Calculations on Mn substituting for Co at the Σ11 (113)[1-10] symmetric tilt grain boundary in fluorite CoSi2 (one solute atom per 0.94 nm²) with RPBE (remark: not checked against measurements; the fracture surfaces are metastable) yield a free-surface minus interface segregation energy per solute atom (Rice-Wang, negative = embrittling), with the solute at its as-cleaved surface site of -0.11 eV.
With PBEsol, we obtain for carbon segregated at the Ir(111)∥TiN(001) coincidence interface (Γ = 1/1.02 atoms/nm², 16:11 interface supercell, twisted by 4.3°, TiN lattice strained 3.6% and 0.3%) (remark: the same calculation in r2SCAN missed its lab check; an idealized interface, with no sites tried inside the TiN) a solute-induced change in the work of separation per solute atom in the Rice-Wang model, solute on the TiN side after fracture (negative = embrittling) of 2.26 eV.
With r2SCAN, we obtain for interstitial C at the coincidence interface of tetragonal MoSi2(110) with β-Si3N4(0001) (Γ = 1/0.53 atoms/nm², 3:1 interface supercell, twisted by 29.9°, Si3N4 lattice strained 3.1% and 2.8%) (remark: this method missed its lab check; an idealized interface, with no sites tried inside the Si3N4; the fracture surfaces are metastable) a solute-induced change in the work of separation per solute atom in the Rice-Wang model, solute on the MoSi2 side after fracture (negative = embrittling) of 0.95 eV and a segregation-induced change in W_sep per unit area (solute staying on the MoSi2 fracture surface) of 0.29 J m⁻².
With PBEsol, we obtain for W at the (11-22)[1-100] symmetric tilt grain boundary in hcp Ru (one solute atom per 0.95 nm²) (remark: only its sign in r2SCAN was checked against measurements) a Rice-Wang ΔW_sep per solute, most favorable free-surface site on either side of the fracture (< 0 embrittling) of -0.11 eV.
Calculations on W on the Si site at the (113) twin boundary in C54 TiSi2 (1 solute atom per 0.72 nm², axes chosen with a < b < c) with RPBE (remark: not checked against measurements; the fracture surfaces are metastable) yield a Rice-Wang ΔW_sep per solute, most favorable free-surface site on either side of the fracture (< 0 embrittling) of 0.17 eV.
With RPBE, we obtain for S solute at the CSL-matched Rh(111)‖Ti(0001) interface (solute coverage 1 atom per 1.00 nm², 16:13 coincidence cell, 13.9° rotation, Ti strained 1.6% and 1.6%) (remark: the same calculation in r2SCAN missed its lab check; an idealized interface, with no sites tried inside the Ti; a lower, rearranged form isn't counted; the conductor would break within itself first) a solute-induced change in the work of separation per solute atom in the Rice-Wang model, solute on the Ti side after fracture (negative = embrittling) of -3.42 eV.
With RPBE, we obtain for fcc Cu symmetric tilt Σ5 (310)/[001] GB with Ag solute (one impurity atom per 0.81 nm²) (remark: only its sign in r2SCAN was checked against measurements) a Rice-Wang ΔW_sep per solute, most favorable free-surface site on either side of the fracture (< 0 embrittling) of -0.10 eV.
With RPBE, we obtain for grain-boundary In in bcc Mo, S3 (111)[1-10] symmetric tilt boundary (one impurity atom per 0.69 nm²) (remark: only its sign in r2SCAN was checked against measurements) a Rice-Wang ΔW_sep per solute, most favorable free-surface site on either side of the fracture (< 0 embrittling) of -1.24 eV.
Calculations on Ta segregant at the Ti-terminated Mo(110)/TiN(111) coincidence interface (Γ = 1/0.98 atoms/nm², 14:13 interface supercell, twisted by 0.8°, TiN lattice strained 0.2% and -2.7%) with RPBE (remark: the same calculation in r2SCAN missed its lab check; an idealized interface, with no sites tried inside the TiN) yield a solute-induced change in the work of separation per solute atom in the Rice-Wang model, solute on the TiN side after fracture (negative = embrittling) of 2.40 eV.
Calculations on Al (fcc) sigma-9 (221)[1-10] symmetric tilt boundary containing Bi (one impurity atom per 0.96 nm²) with PBEsol (remark: only its sign in r2SCAN was checked against measurements) yield a Rice-Wang ΔW_sep per solute, most favorable free-surface site on either side of the fracture (< 0 embrittling) of -1.40 eV.
Calculations on F interstitial at the Σ3 (111)[1-10] symmetric tilt grain boundary in CsCl-type NiAl (one impurity atom per 0.57 nm²) with RPBE (remark: not checked against measurements) yield a Rice-Wang ΔW_sep per solute, most favorable free-surface site on either side of the fracture (< 0 embrittling) of -3.24 eV.
With r²SCAN+rVV10, we obtain for interstitial H at the coincidence interface of tetragonal MoSi2(110) with two sheets of graphene (one solute per 0.71 nm² of interface, 4:13 surface-cell match, rotation angle 13.9°, graphene under 2.1% and 1.8% in-plane strain) (remark: the same calculation in r2SCAN missed its lab check; an idealized interface, with no sites tried inside the graphene) a solute-induced change in the work of separation per solute atom in the Rice-Wang model, solute on the MoSi2 side after fracture (negative = embrittling) of -0.27 eV and a segregation-induced change in W_sep per unit area (solute staying on the MoSi2 fracture surface) of -0.06 J m⁻².
Calculations on interstitial H at the coincidence interface of Al-terminated θ-CuAl2(001) with TiN(001) (Γ = 1/0.72 atoms/nm², 1:4 interface supercell, twisted by 0°, TiN lattice strained 0.3% and 0.3%) with RPBE (remark: the same calculation in r2SCAN missed its lab check; an idealized interface, with no sites tried inside the TiN) yield a solute-induced change in the work of separation per solute atom in the Rice-Wang model, solute on the TiN side after fracture (negative = embrittling) of 0.34 eV.
Calculations on interstitial N at the coincidence interface of IrAl(110) with Ta-terminated WC-type TaN(0001) (Γ = 1/1.14 atoms/nm², 9:16 interface supercell, twisted by 5.9°, TaN lattice strained -0.4% and -4.2%) with RPBE (remark: the same calculation in r2SCAN missed its lab check; an idealized interface, with no sites tried inside the TaN; the conductor would break within itself first) yield a solute-induced change in the work of separation per solute atom in the Rice-Wang model, solute on the TaN side after fracture (negative = embrittling) of -2.20 eV.
With rev-vdW-DF2, we obtain for Cl substituting for Ti at the coincidence interface of C54 TiSi2(001) with two sheets of graphene (one solute atom per 0.59 nm², matched at 1:4 surface cells, rotated by 0.1°, graphene strained by -2.8% and -3.4%, with a the shortest axis and c the longest) (remark: the same calculation in r2SCAN missed its lab check; an idealized interface, with no sites tried inside the graphene; a lower, rearranged form isn't counted) a solute-induced change in the work of separation per solute atom in the Rice-Wang model, solute on the TiSi2 side after fracture (negative = embrittling) of -1.44 eV.
With PBEsol, we obtain for W substituting for Al at the Σ5 (310)[001] symmetric tilt grain boundary in CsCl-type IrAl (one solute atom per 0.85 nm²) (remark: not checked against measurements) a free-surface minus interface segregation energy per solute atom (Rice-Wang, negative = embrittling), with the solute at its as-cleaved surface site of 1.27 eV.